Calculated properties

Ni₄SnZr (#216), under 2.5 GPa pressure by PET-OMat-S (machine-learned potential) -> min. optical phonon freq. at Γ (imag. as negative) 37.15 cm-1
Ba₃La (#187) by SevenNet-0 (machine-learned potential) -> min. optical phonon freq. at Γ (imag. as negative) 18.64 cm-1
AuPd₂Pt (#123) by DFT (LDA) -> min. optical phonon freq. at Γ (imag. as negative) 83.52 cm-1
Heusler AlCo₂Ta by MACE-MPA-0 (machine-learned potential) -> min. optical phonon freq. at Γ (imag. as negative) 180.4 cm-1
PdZr₂ (#140) by DFT-PBEsol -> min. optical phonon freq. at Γ (imag. as negative) 101.6 cm-1
InRh₂Ti (#225) by PBEsol+D3(BJ)-ATM -> min. optical phonon freq. at Γ (imag. as negative) 152.8 cm-1
CaLi₂Pt (#123), lattice fixed to that of CaPtAu₂ by BLYP -> min. optical phonon freq. at Γ (imag. as negative) -145.6 cm-1
GaBiO4 (Cmmm) by SevenNet-l3i5 (machine-learned potential) -> min. optical phonon freq. at Γ (imag. as negative) 109.3 cm-1
AlIrLiTa (#216), under 8 GPa pressure by DFT-PBEsol -> min. optical phonon freq. at Γ (imag. as negative) 187.3 cm-1, birefringence (ne − no) 0.000
As₂BaMg₂O₈ (#148), under 4.5 GPa pressure by DFT-PBEsol -> min. optical phonon freq. at Γ (imag. as negative) 100.3 cm-1, mean electronic dielectric constant ε∞ 3.365, long-wavelength index of refraction (isotropic average) 1.835, birefringence (ne − no) -0.025
BBr3 (P63/m) by r²SCAN+D3(BJ) -> min. optical phonon freq. at Γ (imag. as negative) 30.19 cm-1
GaLi₂ScTe₄ (#82) by PET-OMat-S (machine-learned potential) -> min. optical phonon freq. at Γ (imag. as negative) 42.41 cm-1